Compound, Space group, Method, Difference between the two largest principal indices
Lu2Se2ClF, Cmcm, derived from perturbation theory for the dielectric response (r2SCAN), 0.269
IrI2Cl, C2/m, derived from perturbation theory for the dielectric response (r2SCAN), 0.239